Computed values

a-BN with sp² hybridization, reaction B-N + NH3 → B-NH2 + H-N of one molecule with one B-N bond, single typical site: bond length 1.47 Å, B under attack with 3 N neighbors, departing N with 3 B neighbors and angles to the bond of 110° and 122° | transition-state theory on r2SCAN+rVV10 (remark: not checked against measurements; the glass is a bond-switching model; other bonds change too; the attacked bond doesn't fully break; no tunnelling or back reaction) | lg r at 400 °C (reaction frequency r per bond in s⁻¹, gas uptake equilibrated at 1 bar) -5.4 | lg r at 900 °C (reaction frequency r per bond in s⁻¹, gas uptake equilibrated at 1 bar) -0.9
Y<sub>2</sub>Si<sub>2</sub>O<sub>7</sub> in the amorphous state, reaction Si-O + H2O → Si-OH + H-O of one molecule with one Si-O bond, one reaction site chosen for a low transition state: 1.57 Å bond, attacked Si 4-fold coordinated by O, leaving O linked to 1 Si and 1 Y at 139° from the bond | transition-state theory on r2SCAN+rVV10 (remark: not checked against measurements; a learned potential made the glass; other bonds change too; may be several orders of magnitude too high; the search is unsure in glasses with a metal; the highest of 2 saddles; rough, as the saddle's unstable mode wasn't resolved; the attacked bond doesn't fully break; includes a lasting rearrangement of the glass; a higher saddle may lie on the way; no tunnelling or back reaction) | lg r at 25 °C (reaction frequency r per bond in s⁻¹, gas uptake equilibrated at 1 bar) -5.2
amorphous Hf2Si2O5N2, reaction Si-N + H2O → Si-OH + H-N of one molecule with one Si-N bond, at one 1.69 Å bond picked as typical, with the attacked Si bonded to 3 O and 1 N, and the leaving N to 2 Si and 1 Hf at angles of 121° and 139° to the bond | transition-state theory on r2SCAN+rVV10 (remark: not checked against measurements; a learned potential made the glass; other bonds change too; may be several orders of magnitude too high; the search is unsure in glasses with a metal; the attacked bond doesn't fully break; no tunnelling or back reaction) | lg r at 25 °C (reaction frequency r per bond in s⁻¹, gas uptake equilibrated at 1 bar) -28.6
MgSiO<sub>3</sub> in the amorphous state, reaction Si-O + H2O → Si-OH + H-O of one molecule with one Si-O bond, one reaction site chosen for a low transition state: 1.6 Å bond, attacked Si 4-fold coordinated by O, leaving O linked to 1 Si and 3 Mg, making angles of 116°, 118° and 139° with the bond | transition-state theory on r2SCAN+rVV10 (remark: not checked against measurements; a learned potential made the glass; other bonds change too; may be several orders of magnitude too high; the search is unsure in glasses with a metal; rough, as the saddle's unstable mode wasn't resolved; the attacked bond doesn't fully break; counted from a lower form of the glass; no tunnelling or back reaction) | lg r at 25 °C (reaction frequency r per bond in s⁻¹, gas uptake equilibrated at 1 bar) -7.4
Al<sub>2</sub>SiO<sub>5</sub> in the amorphous state, reaction Si-O + NH3 → Si-NH2 + H-O of one molecule with one Si-O bond, single typical site, bond length 1.66 Å, target Si coordination: 4 O, leaving O coordination: 1 Si and 2 Al, angles to the bond at O: 106°, 116° | transition-state theory on r2SCAN+rVV10 (remark: not checked against measurements; a learned potential made the glass; other bonds change too; may be several orders of magnitude too high; the search is unsure in glasses with a metal; the attacked bond doesn't fully break; no tunnelling or back reaction) | lg r at 25 °C (reaction frequency r per bond in s⁻¹, gas uptake equilibrated at 1 bar) -31.7
hydrogenated amorphous Si network (H<sub>12</sub>Si<sub>108</sub>) in which 10% of the atoms are H, reaction Si-H + H2 → Si-H + H2 of one molecule with one Si-H bond, at one 1.49 Å bond picked for a low transition state, with the attacked Si bonded to 2 H and 2 Si, and the leaving H to 1 Si | transition-state theory on r2SCAN+rVV10 (remark: not checked against measurements; a learned potential made the glass; other bonds change too; some cells of the glass have a lower form; the highest of 2 saddles; rough, as the saddle's unstable mode wasn't resolved; a higher saddle may lie on the way; no tunnelling or back reaction) | lg r at 400 °C (reaction frequency r per bond in s⁻¹, gas uptake equilibrated at 1 bar) -7.7 | lg r at 900 °C (reaction frequency r per bond in s⁻¹, gas uptake equilibrated at 1 bar) -1.5
amorphous Si3N4, reaction Si-N + H2S → Si-SH + H-N of one molecule with one Si-N bond, at one 1.74 Å bond picked as typical, with the attacked Si bonded to 4 N, and the leaving N to 3 Si at angles of 109° and 130° to the bond | transition-state theory on r2SCAN+rVV10 (remark: not checked against measurements; a learned potential made the glass; other bonds change too; the attacked bond doesn't fully break; no tunnelling or back reaction) | lg r at 400 °C (reaction frequency r per bond in s⁻¹, gas uptake equilibrated at 1 bar) -30.5 | lg r at 900 °C (reaction frequency r per bond in s⁻¹, gas uptake equilibrated at 1 bar) -15.7
HfAl<sub>2</sub>O<sub>5</sub> in the amorphous state, reaction Hf-O + H2O → Hf-OH + H-O of one molecule with one Hf-O bond, one scissile bond of 2.07 Å picked for a low-energy TS, attacked Hf centre bearing 7 O, departing O bearing 2 Al and 1 Hf at 103° and 104° to the scissile bond | transition-state theory on r2SCAN+rVV10 (remark: not checked against measurements; a learned potential made the glass; other bonds change too; the search is unsure in glasses with a metal; the attacked bond doesn't fully break; includes a lasting rearrangement of the glass; no tunnelling or back reaction) | lg r at 400 °C (reaction frequency r per bond in s⁻¹, gas uptake equilibrated at 1 bar) 4.8 | lg r at 900 °C (reaction frequency r per bond in s⁻¹, gas uptake equilibrated at 1 bar) 4.9
amorphous ZrSiO4, reaction Zr-O + H2O → Zr-OH + H-O of one molecule with one Zr-O bond, at one 2.02 Å bond picked for a low product, with the attacked Zr bonded to 6 O, and the leaving O to 3 Zr at angles of 92° and 159° to the bond | transition-state theory on r2SCAN+rVV10 (remark: not checked against measurements; a learned potential made the glass; other bonds change too; the search is unsure in glasses with a metal; rough, as the saddle's unstable mode wasn't resolved; the attacked bond doesn't fully break; a higher saddle may lie on the way; no tunnelling or back reaction) | lg r at 400 °C (reaction frequency r per bond in s⁻¹, gas uptake equilibrated at 1 bar) -2.1 | lg r at 900 °C (reaction frequency r per bond in s⁻¹, gas uptake equilibrated at 1 bar) 0.5
SiN:H (amorphous, H content 20 at.%, model Si<sub>44</sub>N<sub>62</sub>H<sub>26</sub>), reaction Si-N + NH3 → Si-NH2 + H-N of one molecule with one Si-N bond, at one 1.79 Å bond picked for a low transition state and for a low product, with the attacked Si bonded to 1 H and 3 N, and the leaving N to 1 H and 2 Si at angles of 109° and 136° to the bond | transition-state theory on r2SCAN+rVV10 (remark: not checked against measurements; the glass is a bond-switching model; includes a lasting rearrangement of the glass; no tunnelling or back reaction) | lg r at 400 °C (reaction frequency r per bond in s⁻¹, gas uptake equilibrated at 1 bar) 3.9 | lg r at 900 °C (reaction frequency r per bond in s⁻¹, gas uptake equilibrated at 1 bar) 4.5
non-crystalline SiO<sub>2</sub> with 1 mol of OH per 6 mol of Si (simulation cell Si<sub>36</sub>O<sub>75</sub>H<sub>6</sub>), reaction Si-OH + H2O → Si-OH + H2O of one molecule with one Si-OH bond, scission of one typical 1.6 Å bond, first shell of attacked Si: 4 O, of departing O: 1 H + 1 Si, O-centered angle involving this bond 126° | transition-state theory on r2SCAN+rVV10 (remark: not checked against measurements; the glass is a bond-switching model; other bonds change too; may be several orders of magnitude too high; no tunnelling or back reaction) | lg r at 25 °C (reaction frequency r per bond in s⁻¹, gas uptake equilibrated at 1 bar) -9.0
amorphous hydrogenated silicon-rich nitride (SiN:H) with 13 atomic percent hydrogen (simulation cell Si<sub>52</sub>N<sub>56</sub>H<sub>16</sub>), reaction Si-N + H2O → Si-OH + H-N of one molecule with one Si-N bond, at one 1.73 Å bond picked as typical, with the attacked Si bonded to 1 H, 2 N and 1 Si, and the leaving N to 3 Si at angles of 108° and 127° to the bond | transition-state theory on r2SCAN+rVV10 (remark: not checked against measurements; the glass is a bond-switching model; other bonds change too; the attacked bond doesn't fully break; no tunnelling or back reaction) | lg r at 400 °C (reaction frequency r per bond in s⁻¹, gas uptake equilibrated at 1 bar) -4.9 | lg r at 900 °C (reaction frequency r per bond in s⁻¹, gas uptake equilibrated at 1 bar) -0.8
a-SiCN:H (21 at.% H, Si<sub>46</sub>N<sub>32</sub>C<sub>26</sub>H<sub>28</sub>), reaction Si-C + NH3 → Si-NH2 + H-C of one molecule with one Si-C bond, one bond chosen as representative, 1.9 Å long, coordination 2 N + 2 C at the attacked Si and 2 H + 2 Si at the leaving C, angles to the bond at that C 107°, 110°, 112° | transition-state theory on r2SCAN+rVV10 (remark: not checked against measurements; the glass is a bond-switching model; other bonds change too; this glass's gap and easiest reactions may be those of defects; the highest of 2 saddles; a higher saddle may lie on the way; no tunnelling or back reaction) | lg r at 400 °C (reaction frequency r per bond in s⁻¹, gas uptake equilibrated at 1 bar) -15.2 | lg r at 900 °C (reaction frequency r per bond in s⁻¹, gas uptake equilibrated at 1 bar) -6.8